First-principles data

Crystal, Space group, Method, Result
monoclinic RhPdGa₂, #12, r²SCAN, unscreened Drude plasma energy 4.74 eV; lowest of the three principal unscreened plasma energies 3.89 eV; lowest plasmon frequency 18.62 eV; plasmonic quality factor −ε_1/ε_2 at 633 nm 0.02; solar absorptance α_s (opaque) 42 %; visible light transmission (VLT) through a 10 nm film 28 %
CaMg3Ag, Cmmm, r²SCAN, unscreened Drude plasma energy 5.33 eV; lowest of the three principal unscreened plasma energies 4.41 eV; lowest plasmon frequency 9.61 eV; plasmonic quality factor −ε_1/ε_2 at 633 nm 1.7; solar absorptance α_s (opaque) 21 %; visible light transmission (VLT) through a 10 nm film 34 %
SrLa8Co2, C2/m, r²SCAN, unscreened Drude plasma energy 1.99 eV; lowest of the three principal unscreened plasma energies 1.76 eV; lowest plasmon frequency 10.40 eV; plasmonic quality factor −ε_1/ε_2 at 633 nm 0.22; solar absorptance α_s (opaque) 38 %; visible light transmission (VLT) through a 10 nm film 22 %
monoclinic Y₄As₂PS, #10, r²SCAN, unscreened Drude plasma energy 3.96 eV; lowest plasmon frequency 1.22 eV; extent of the optically clear region above the plasmon energy 0.30 eV; solar absorptance α_s (opaque) 62 %; visible light transmission (VLT) through a 10 nm film 52 %; width of the photon-energy range with hyperbolic dispersion 0.00 eV
orthorhombic BaCaInN, #63, r2SCAN+rVV10, unscreened Drude plasma energy 2.30 eV; lowest of the three principal unscreened plasma energies 0.40 eV; lowest plasmon frequency 4.72 eV; extent of the optically clear region above the plasmon energy 0.00 eV; solar absorptance α_s (opaque) 59 %; visible light transmission (VLT) through a 10 nm film 32 %
hexagonal Mg₂Pd₃Sn₃, #193, r²SCAN, unscreened Drude plasma energy 5.25 eV; lowest of the three principal unscreened plasma energies 5.00 eV; lowest plasmon frequency 13.02 eV; plasmonic quality factor −ε_1/ε_2 at 633 nm 0.38; solar absorptance α_s (opaque) 31 %; visible light transmission (VLT) through a 10 nm film 20 %
monoclinic PdAu₂Ge₄, #10, r²SCAN, unscreened Drude plasma energy 5.18 eV; lowest of the three principal unscreened plasma energies 4.13 eV; lowest plasmon frequency 14.38 eV; plasmonic quality factor −ε_1/ε_2 at 633 nm 0.37; solar absorptance α_s (opaque) 33 %; visible light transmission (VLT) through a 10 nm film 19 %
antiperovskite Nd₃SnN, -, r2SCAN+rVV10, unscreened Drude plasma energy 4.15 eV; lowest plasmon frequency 6.56 eV; solar absorptance α_s (opaque) 50 %; visible light transmission (VLT) through a 10 nm film 33 %; mean imaginary part of the interband dielectric function from 800 to 2500 nm 15
tetragonal Nb₂Te, #129, r2SCAN+rVV10, unscreened Drude plasma energy 2.51 eV; lowest of the three principal unscreened plasma energies 1.80 eV; lowest plasmon frequency 20.38 eV; solar absorptance α_s (opaque) 45 %; visible light transmission (VLT) through a 10 nm film 25 %; width of the photon-energy range with hyperbolic dispersion 0.00 eV
rhombohedral SrMgAgZn, #160, r²SCAN, unscreened Drude plasma energy 5.54 eV; lowest of the three principal unscreened plasma energies 4.34 eV; lowest plasmon frequency 9.01 eV; plasmonic quality factor −ε_1/ε_2 at 633 nm 1.3; solar absorptance α_s (opaque) 30 %; visible light transmission (VLT) through a 10 nm film 51 %
Ta3Pt5, P4/mmm, r²SCAN, unscreened Drude plasma energy 3.33 eV; lowest of the three principal unscreened plasma energies 2.70 eV; lowest plasmon frequency 15.17 eV; solar absorptance α_s (opaque) 51 %; visible light transmission (VLT) through a 10 nm film 22 %; width of the photon-energy range with hyperbolic dispersion 0.00 eV
trigonal TiV₃Al₂C₂, #156, r²SCAN, unscreened Drude plasma energy 3.25 eV; lowest of the three principal unscreened plasma energies 1.80 eV; lowest plasmon frequency 18.36 eV; solar absorptance α_s (opaque) 48 %; visible light transmission (VLT) through a 10 nm film 26 %; width of the photon-energy range with hyperbolic dispersion 0.00 eV